Computed values

1. Ir2PdPtO8 (space group Immm): HSE (remark: doubtful: the cell and its end members may not have kept one structure) alloy formation enthalpy from the Cmmm parent compounds IrPdO4 and IrPtO4 27.36 meV atom⁻¹